Simulation summary

Calculations on BaYCuTe₃ (space group No. 63) with r2SCAN+rVV10 yield a formation energy per atom of -1.48 eV atom⁻¹.